Computed values

PET-OMAD-S (machine-learned potential) predicts that rhombohedral AlGaO3 [R3c] (remark: without LO-TO splitting) has a highest zone-center phonon frequency of 691 cm⁻¹.
MACE-MPA-0 (machine-learned potential) predicts that trigonal ordered CdSe0.25Te0.75 [P3m1] (+2% biaxial strain parallel to (0001), zero out-of-plane strain) (remark: without LO-TO splitting) has a highest zone-center phonon frequency of 166 cm⁻¹.
SevenNet-0 (machine-learned potential) gives trigonal MoRhCo2 [P3m1] (remark: without LO-TO splitting) a highest zone-center phonon frequency of 247 cm⁻¹.
PET-OMat-S (machine-learned potential) predicts that Mn3Se2 [P4mm] (remark: without LO-TO splitting) has a highest zone-center phonon frequency of 276 cm⁻¹.
LDA predicts that tetragonal KCdBi [P4/nmm] (remark: without LO-TO splitting) has a highest zone-center phonon frequency of 140 cm⁻¹.
PET-MAD-S 1.6 (machine-learned potential) predicts that Cs2Au2Br5I [Fmm2] (remark: without LO-TO splitting) has a highest zone-center phonon frequency of 230 cm⁻¹.
MACE-MPA-0 (machine-learned potential) predicts that tetragonal Li2CrSe2 [P-4m2] (remark: without LO-TO splitting) has a highest zone-center phonon frequency of 355 cm⁻¹.
SevenNet-l3i5 (machine-learned potential) gives trigonal SnZn2Se2Te [P-3m1] (remark: without LO-TO splitting) a highest zone-center phonon frequency of 133 cm⁻¹.